ScCu2Ga (No. 123); HSE06 hybrid DFT; lowest optical phonon frequency at Γ (imaginary shown as negative) 108.3 1/cm
Zr2LiS4 (No. 10), at the lattice parameters of Zr2InS4; DFT (PBEsol); DOS within ~0.2 eV of EF 0.335 states/eV per atom